Formula & Case & Theory & Remark & Mean lattice strain Δa/a on cell relaxation [%] & Lattice strain along a if the cell were freed [%] & εb, dopant-induced strain along b with the cell relaxed [%] & c-axis lattice strain upon cell relaxation [%] & Dopant lattice expansion coefficient β = (Δa/a)/N [Å3] & Theoretical energy gap change attributable purely to doping-induced lattice strain [eV] \\
\hline
MgZnO2 (Pmc21) with W on 12.5% of the Mg sites (2.6×10²¹ cm⁻³) & ordered alloy, periodic array of neutral dopants, at the undoped r2SCAN lattice & r²SCAN & not checked against measurements; the host is distorted throughout the cell & 0.654 & -0.689 & 1.322 & 1.329 & 2.47 & -0.100 \\